Calculated properties

1. bare Ru(0001) surface, reaction Hf(NMe2)4 → Hf(NMe2)3* + NMe2* (Hf(NMe2)4 = tetrakis(dimethylamido)hafnium) at a full inhibitor layer of hexamethyldisilazane (bound by SiMe3(NHSiMe3) → Si2C6H18N* + ½ H2; 1.9 per nm²), at a gas pressure of 10 Pa, in a 1.57 nm² simulation cell: transition-state theory on optB88-vdW//r2SCAN+rVV10 (remark: not checked against measurements; an unconfirmed saddle; the inhibitors move aside, over an unknown barrier; the product can fall back, so it assumes a further step that takes 1 s; with estimated vibrations) log10 of the site-normalised net rate (s⁻¹) at 150 °C, parallel reactions not considered -19.1, log10 of the site-normalised net rate (s⁻¹) at 250 °C, parallel reactions not considered -19.3, log10 of the site-normalised net rate (s⁻¹) at 350 °C, parallel reactions not considered -19.4
2. Sc-doped wurtzite GaN with Sc on 25% of cation sites, (0001) epitaxial film, biaxial strain of -3%, alloy modelled by one Ga36Sc12N48 SQS, spatially uniform P reversal passing through hexagonal BN-like layers: LDA (remark: not checked against measurements) ferroelectric switching barrier 560.3 meV per formula unit, E_reversed − E_initial (dopants fixed in place) 1.1 meV per formula unit
3. clean TiN(100) surface, surface Ti atom (bonded to 5 N, and to S of the adsorbate; 0.1 Å below the adsorbate-free surface's top heavy atom) beside intact adsorbed EtSH, adsorbed at an areal density of 0.86/nm²: r2SCAN ΔSCF on r2SCAN+rVV10 geometries (remark: its lab check passed, but had no case like this) Ti 2p3/2 core-level shift with respect to the substrate line 0.08 eV, initial-state Ti 2p3/2 chemical shift referenced to the substrate signal 0.15 eV, final-state relaxation term in BE(Ti 2p3/2) − BE(substrate Ti 2p3/2) -0.07 eV
4. gaseous Ti(SiH3)Cl3, name: trichloro(silyl)titanium: ωB97M-V without VV10//ωB97X-D3(BJ) dipole moment 0.26 D
5. the gas-phase dissociation GeMe(NH2)3⁺ → Ge(NH2)3⁺ + CH3: ωB97M-V//ωB97X-D3(BJ) (remark: not checked against measurements) 0 K dissociation energy 0.98 eV
6. orthorhombic WP, short axis b, intermediate axis a, long axis c: r2SCAN + Boltzmann transport with electron-phonon scattering (remark: this method missed its lab check) ρa(295 K), phonon-limited 28.9 micro-ohm cm, b-axis phonon-limited resistivity at 295 K 35.6 micro-ohm cm, ρph along the c axis at 295 K 66.5 micro-ohm cm, electron-phonon resistivity ρe-ph at 295 K (inverse of the orientationally averaged conductivity) 38.6 micro-ohm cm, electron mean free path λ at 295 K, from the ρλ product and the phonon-limited resistivity 4.40 nm
7. amorphous InGaZnO4 of low density (4.75 g/cm³), O atom (neighbours Ga at 1.83 Å (which has 4 O), Zn at 1.96 Å (4 O), In at 2.11 Å (3 O); 1.76 Å from the defect) at an O vacancy (charge +1; the missing O was bonded to 1 In, 1 Ga and 2 Zn; nearest metals Zn at 2.1 Å, Ga at 2.2 Å, In at 2.4 Å, Zn at 2.9 Å and Zn at 2.9 Å): LAK on r2SCAN geometries (remark: a learned potential made the glass; this form is never the stable one in HSE06) site-projected s spin magnetisation (PAW sphere) 0.008 electrons, p-electron spin moment of the atom within its PAW sphere 0.058 electrons
8. LuAuSi (space group P-6m2, No. 187), crystal structure from r2SCAN: r2SCAN with spin–orbit coupling product of bulk resistivity and electron mean free path for current along a, with constant mean free path 66.7 ×10⁻¹⁶ Ω m², ρ₀λ product along c (constant mean free path approximation) 67.3 ×10⁻¹⁶ Ω m², resistivity scaling figure of merit ρλ (constant-λ approximation, from orientation-averaged σ) 66.9 ×10⁻¹⁶ Ω m²
9. Co(0001) with adsorbed CH2CC: r2SCAN+rVV10//rev-vdW-DF2 (remark: the same calculation in rev-vdW-DF2 missed its lab check) formation energy referenced to gas-phase CH4 and H2 4.16 eV
10. one additional F atom incorporated in an amorphous Ta2N matrix, in one cell, at the highest saddle of the easiest endless path, with nearby atoms Ta 2.00, Ta 2.18, N 2.23, Ta 2.39, Ta 2.43 Å away: r2SCAN (remark: a learned potential made the glass) imaginary vibrational frequency of F in the fixed host (lowest of three modes) 137 cm⁻¹, middle of the three F normal-mode frequencies in a rigid host 228 cm^-1, frequency of the highest of three localized F vibrations with the host held fixed 588 cm^-1
11. the gas-phase dissociation MoCl2(OH) → MoCl(OH) + Cl: r2SCAN-D4//ωB97X-D3(BJ) (remark: not checked against measurements) bond dissociation energy (BDE) at 0 K 4.23 eV
12. solid Zr(C13H21)(Me)3 (C13H21 has SMILES CC(C)(C)c1cc[c-](C(C)(C)C)c1), hypothetical molecular crystal isostructural with its hafnium counterpart, space group P21/c, 4 formula units per primitive cell: r2SCAN-D4//rev-vdW-DF2 (remark: the same calculation in rev-vdW-DF2 missed its lab check on differences between like compounds) electronic sublimation energy (no vibrational corrections) 84.4 kJ/mol, enthalpy of sublimation at 298 K, estimated as the static sublimation energy minus 2RT 79.4 kJ/mol, D4 term of the sublimation energy excluding zero-point and thermal effects 61.1 kJ/mol